Calculated properties

B2GP-PLYP-D3(BJ)//ωB97X-D3(BJ) gives the gas-phase ion-pair formation e⁻ + BMe2(CH2tBu) → BMe2⁺ + CH2tBu⁻ + e⁻ (remark: not checked against measurements) a thermodynamic threshold (T = 0 K) of 10.12 eV.

ωB97M-V//ωB97X-D3(BJ) gives the gas-phase dissociative electron attachment e⁻ + InEt2(hmds) → InEt2⁻ + hmds (hmds: bis(trimethylsilyl)amido) (remark: not checked against measurements) a thermodynamic threshold (T = 0 K) of 2.43 eV.

B2GP-PLYP-D3(BJ)//ωB97X-D3(BJ) gives the gas-phase dissociative ionization e⁻ + AlMe3(OH2) → AlMe3⁺ + H2O + 2 e⁻ (remark: not checked against measurements) a thermodynamic threshold (T = 0 K) of 9.48 eV.

CCSD(T)//ωB97X-D3(BJ) predicts that the reaction SnHI(g) + e⁻ → SnH(g) + I⁻(g) (remark: not checked against measurements) has a thermodynamic threshold (T = 0 K) of -0.32 eV.

B2GP-PLYP-D3(BJ)//ωB97X-D3(BJ) predicts that the reaction CaO(g) + e⁻ → Ca⁺(g) + O⁻(g) + e⁻ (remark: not checked against measurements) has a thermodynamic threshold (T = 0 K) of 8.50 eV.

CCSD(T)//ωB97X-D3(BJ) predicts that the TeS + S⁺ + 2e⁻ channel in the electron ionization of gas-phase TeS₂ (remark: not checked against measurements; spin-contaminated) has a thermodynamic threshold (T = 0 K) of 12.76 eV.

B2GP-PLYP-D3(BJ)//ωB97X-D3(BJ) predicts that dissociative ionization of gas-phase YCl₂Br by electron impact to give YClBr⁺ + Cl + 2e⁻ (remark: not checked against measurements) has a thermodynamic threshold (T = 0 K) of 11.82 eV.

PBE0-D3(BJ)//ωB97X-D3(BJ) predicts that Cl atom elimination from TeCl(SH) upon gas-phase electron capture to leave the Te(SH)⁻ anion (remark: not checked against measurements) has a thermodynamic threshold (T = 0 K) of 0.66 eV.

PBE0-D3(BJ)//ωB97X-D3(BJ) gives the gas-phase dissociative ionization e⁻ + La(vinyl)Cl2 → La(vinyl)Cl + Cl⁺ + 2 e⁻ (remark: not checked against measurements) a thermodynamic threshold (T = 0 K) of 18.27 eV.

PBE0-D3(BJ)//ωB97X-D3(BJ) gives the gas-phase dissociative electron attachment e⁻ + VO(OiPr)3 → V(OiPr)3⁻ + O (remark: not checked against measurements) a thermodynamic threshold (T = 0 K) of 5.09 eV.

B2GP-PLYP-D3(BJ)//ωB97X-D3(BJ) predicts that the gas-phase dissociative electron attachment e⁻ + Mo(CF3)F5 → Mo(CF3)F4⁻ + F (remark: not checked against measurements) has a thermodynamic threshold (T = 0 K) of -0.20 eV.

r2SCAN-D4//ωB97X-D3(BJ) predicts that the gas-phase dissociative ionization e⁻ + TiMeF3 → TiMeF2 + F⁺ + 2 e⁻ (remark: not checked against measurements) has a thermodynamic threshold (T = 0 K) of 23.81 eV.

r2SCAN-D4//ωB97X-D3(BJ) predicts that the gas-phase ion-pair formation e⁻ + RhOBr2 → RhBr2⁺ + O⁻ + e⁻ (remark: not checked against measurements; a ground state's spin is unsure) has a thermodynamic threshold (T = 0 K) of 12.00 eV.

ωB97M-V//ωB97X-D3(BJ) gives the gas-phase dissociative ionization e⁻ + AlMe3(CO) → AlMe2(CO)⁺ + CH3 + 2 e⁻ (remark: not checked against measurements) a thermodynamic threshold (T = 0 K) of 9.24 eV.

CCSD(T)//ωB97X-D3(BJ) gives the gas-phase ion-pair formation e⁻ + SiMe(OEt) → Si(OEt)⁺ + CH3⁻ + e⁻ (remark: not checked against measurements) a thermodynamic threshold (T = 0 K) of 9.17 eV.

r2SCAN-D4//ωB97X-D3(BJ) predicts that the gas-phase dissociative electron attachment e⁻ + InMe2(StBu) → InMe(StBu)⁻ + CH3 (remark: not checked against measurements) has a thermodynamic threshold (T = 0 K) of 0.58 eV.

PBE0-D3(BJ)//ωB97X-D3(BJ) predicts that the gas-phase dissociative electron attachment e⁻ + TeCl(NEtMe) → Te(NEtMe)⁻ + Cl (remark: not checked against measurements) has a thermodynamic threshold (T = 0 K) of 1.18 eV.

ωB97M-V//ωB97X-D3(BJ) gives the gas-phase dissociative electron attachment e⁻ + AlH2(SMe) → AlH2⁻ + SMe (remark: not checked against measurements) a thermodynamic threshold (T = 0 K) of 2.83 eV.

B2GP-PLYP-D3(BJ)//ωB97X-D3(BJ) gives the gas-phase dissociative electron attachment e⁻ + GaMe2(hfac) → GaMe2 + hfac⁻ (hfac: hexafluoroacetylacetonato) (remark: not checked against measurements) a thermodynamic threshold (T = 0 K) of 0.97 eV.

PBE0-D3(BJ)//ωB97X-D3(BJ) predicts that H atom elimination from HNiPr₂ upon gas-phase electron capture to leave the NiPr₂⁻ anion (parent molecule: diisopropylamine) (remark: not checked against measurements) has a thermodynamic threshold (T = 0 K) of 3.18 eV.

ωB97M-V//ωB97X-D3(BJ) gives the production of NSi₂H₆⁻ plus ZrCl₃ by dissociative attachment of a free electron to vapor-phase ZrCl₃(NSi₂H₆) (remark: not checked against measurements) a thermodynamic threshold (T = 0 K) of 1.62 eV.

r2SCAN-D4//ωB97X-D3(BJ) gives the gas-phase dissociative electron attachment e⁻ + Ni(OH)(acac) → Ni(OH) + acac⁻ (acac: acetylacetonato) (remark: not checked against measurements) a thermodynamic threshold (T = 0 K) of 1.69 eV.

CCSD(T)//ωB97X-D3(BJ) gives dissociative ionization of gas-phase NClBr by electron impact to give NCl⁺ + Br + 2e⁻ (remark: not checked against measurements) a thermodynamic threshold (T = 0 K) of 12.17 eV.

CCSD(T)//ωB97X-D3(BJ) gives dissociative ionization of gas-phase IrHCl₂ by electron impact to give IrHCl⁺ + Cl + 2e⁻ (remark: not checked against measurements) a thermodynamic threshold (T = 0 K) of 12.81 eV.

CCSD(T)//ωB97X-D3(BJ) predicts that the Se⁻ + SiH₃ channel in DEA to Se(SiH₃) in the gas phase (remark: not checked against measurements) has a thermodynamic threshold (T = 0 K) of 1.13 eV.

r2SCAN-D4//ωB97X-D3(BJ) predicts that dissociative ionization of gas-phase MoFCl₄ by electron impact to give MoFCl₃⁺ + Cl + 2e⁻ (remark: not checked against measurements) has a thermodynamic threshold (T = 0 K) of 11.11 eV.

CCSD(T)//ωB97X-D3(BJ) predicts that dissociative ionization of gas-phase CaF₂ by electron impact to give CaF⁺ + F + 2e⁻ (remark: not checked against measurements) has a thermodynamic threshold (T = 0 K) of 11.89 eV.

r2SCAN-D4//ωB97X-D3(BJ) predicts that the gas-phase dissociative electron attachment e⁻ + MgMeCl → MgMe + Cl⁻ (remark: not checked against measurements) has a thermodynamic threshold (T = 0 K) of 1.27 eV.

B2GP-PLYP-D3(BJ)//ωB97X-D3(BJ) predicts that the gas-phase dissociative electron attachment e⁻ + SiMe2(OSiMe3) → SiMe(OSiMe3) + CH3⁻ (remark: not checked against measurements) has a thermodynamic threshold (T = 0 K) of 2.35 eV.

PBE0-D3(BJ)//ωB97X-D3(BJ) gives the gas-phase dissociative electron attachment e⁻ + Mo(NtBu)2(NH2)2 → Mo(NtBu)(NH2)2⁻ + NtBu (remark: not checked against measurements) a thermodynamic threshold (T = 0 K) of 4.15 eV.

ωB97M-V//ωB97X-D3(BJ) gives the gas-phase dissociative ionization e⁻ + Rh(thd) → Rh⁺ + thd + 2 e⁻ (thd: 2,2,6,6-tetramethyl-3,5-heptanedionato) (remark: not checked against measurements; a ground state's spin is unsure; spin-contaminated; an atom's spin-orbit lowering may be too small) a thermodynamic threshold (T = 0 K) of 10.64 eV.

PBE0-D3(BJ)//ωB97X-D3(BJ) predicts that the Sn(NH₂) + Cl⁺ + 2e⁻ channel in the electron ionization of gas-phase SnCl(NH₂) (remark: not checked against measurements) has a thermodynamic threshold (T = 0 K) of 17.06 eV.